{"compound": "TaVC2", "space_group": "R-3m", "system": "W substituting for Ta, 1 in 7", "method": "DFT-r2SCAN", "DOS near EF (about ±0.4 eV) [states/eV per atom]": 0.410}